{"compound": "PdAu5Zn6", "space_group": "Cmmm", "method": "DFT-r2SCAN", "Drude plasma energy ħΩ_p [eV]": 8.49, "root-mean-square Fermi velocity [×10⁵ m/s]": 12.9, "ρ0 × λ [×10⁻¹⁶ Ω m²]": 9.10, "minimum plasma frequency [eV]": 8.23, "plasma frequency along the direction where it is highest [eV]": 8.69, "resistivity × MFP along the best axis [×10⁻¹⁶ Ω m²]": 8.68}
{"compound": "Sc4BiP3", "space_group": "P6_3/mmc", "method": "DFT-r2SCAN", "Drude plasma energy ħΩ_p [eV]": 2.93, "root-mean-square Fermi velocity [×10⁵ m/s]": 4.98, "ρ0 × λ [×10⁻¹⁶ Ω m²]": 30.3, "minimum plasma frequency [eV]": 1.00, "plasma frequency along the direction where it is highest [eV]": 3.52, "resistivity × MFP along the best axis [×10⁻¹⁶ Ω m²]": 21.2}
{"compound": "Pd7Bi2", "space_group": "P4_2/mnm", "method": "DFT-r2SCAN", "Drude plasma energy ħΩ_p [eV]": 3.49, "root-mean-square Fermi velocity [×10⁵ m/s]": 4.10, "ρ0 × λ [×10⁻¹⁶ Ω m²]": 18.5, "minimum plasma frequency [eV]": 3.42, "plasma frequency along the direction where it is highest [eV]": 3.53, "resistivity × MFP along the best axis [×10⁻¹⁶ Ω m²]": 17.7}
{"compound": "Ti6CrIr5", "space_group": "Cmmm", "method": "DFT-r2SCAN", "Drude plasma energy ħΩ_p [eV]": 4.11, "root-mean-square Fermi velocity [×10⁵ m/s]": 3.98, "ρ0 × λ [×10⁻¹⁶ Ω m²]": 12.6, "minimum plasma frequency [eV]": 3.12, "plasma frequency along the direction where it is highest [eV]": 5.56, "resistivity × MFP along the best axis [×10⁻¹⁶ Ω m²]": 7.15}